La3CuAg3 (Imm2)
functional: r²SCAN
μ_0M_s: 0.040 T
electron spin polarisation at ε_F: -13 %

Ge2V2O7 (C2/c)
functional: r2SCAN+U
n-type DOS effective mass: 12 m₀
electron effective density of states (Nc) at 300 K: 1.1e+21 cm^-3
E(next same-spin CB) − E(lowest CB): 0.00 eV
valence-band hole effective mass: 34 m₀
m*_DOS,h: 25 m₀
effective valence band density of states (300 K): 3.1e+21 cm^-3